r²SCAN run on Sc3As2 (Pnma) finished: formation energy per atom = -1.35 eV per atom